amorphous InGaZnO4 (cooled at 270 K/ps), Ga atom (bonded to 5 O at 1.82 to 2.08 Å), defect-free, quenched sample 5 by r²SCAN (remark: such values missed their lab check; a learned potential made the glass) → ⁷¹Ga QCC (C_Q) -15.4 MHz, EFG tensor asymmetry 0.84